Computed values

Crystal & Symmetry & Case & Functional & Remark & Result \\
\hline
orthorhombic InVO4 & - & +1.5% shear strain between [010] and [001] & DFT (r2SCAN) & - & frequency of the lowest Γ-point optical mode (negative values denote imaginary frequencies) 107.5 cm-1 \\
ordered Ag2SnSTe1.5Se0.5 & No. 1 & - & DFT (r2SCAN) & - & atomic volume 29.3 A^3/atom \\
CaPdRuGe2 & No. 119 & - & rev-vdW-DF2 & - & density of states N(E) averaged over approximately E_F ± 0.4 eV 0.433 states/eV per atom \\
Sr2NBr & No. 166 & - & PET-OMAD-S (machine-learned potential) & - & bulk modulus 48 GPa \\
Pb2MgSSe2 & No. 44 & +1.5% uniaxial strain along [100], other dimensions held & TM & - & E_strain 1.656 meV atom⁻¹; uniaxial normal stress (compression negative) 1.436 GPa \\
CdGa4P4Se & No. 160 & - & hybrid DFT (HSE06) & - & calculated lowest direct bandgap 2.151 eV \\
Ruddlesden-Popper Ba2ZrO4 & - & -3% biaxial strain in the (001) plane & evGW@r2SCAN & - & calculated band gap 5.14 eV \\
ordered KLi2P0.5Sb0.5 & No. 25 & - & HISS+SOC & - & S-wave velocity of the polycrystalline material 2.426 km s⁻¹; Θ_D (elastic) 275.5 K \\
ZnBiBr & No. 63 & - & HSE06+D3(BJ) & - & calculated band gap 0.48 eV \\
LuAlB2O6 & No. 148 & - & DFT (r2SCAN) & - & enthalpy of formation -3.15 eV/atom \\
MgGeP2 & P-4m2 & -1.5% uniaxial strain along [100] & DFT (r2SCAN) & - & frequency of the lowest Γ-point optical mode (negative values denote imaginary frequencies) 106.0 cm-1 \\
Sc2Ag3 & No. 139 & at 10 GPa & PET-OMat-S (machine-learned potential) & - & atomic volume 17.8 A^3/atom \\
Sc3AsS2 & No. 164 & - & DFT (r2SCAN) & - & ρλ figure of merit for c-axis transport 16.20 10⁻¹⁶ Ω m² \\
ordered PbSnSe0.5STe0.5 & No. 47 & - & DFT-PBEsol & doubtful: the cell and its end members may not have kept one structure & mixing enthalpy with respect to Pmmm Pb2Sn2Se3Te and Pmmm Pb2Sn2S3Te 11.35 meV atom⁻¹ \\
ordered Sn0.3Si0.7 & No. 119 & +3% uniaxial strain along [110] & SevenNet-l3i5 (machine-learned potential) & - & E_strain 4.633 meV atom⁻¹; uniaxial normal stress (compression negative) 2.060 GPa \\
RuAl2 & I4/mmm & +1.5% uniaxial strain along [001] & PET-OMAD-S (machine-learned potential) & without LO-TO splitting & highest Γ-point phonon frequency 418 cm-1 \\